[MACE-MPA-0 (machine-learned potential)] Fe-Ir compound FeIr8 (space group I4/mmm, tetragonal): lowest zone-center optical phonon frequency (negative if imaginary) = 110.9 cm^-1
[PBEsol] In4AlAsSb4 (space group Imm2): lowest zone-center optical phonon frequency (negative if imaginary) = 33.25 cm^-1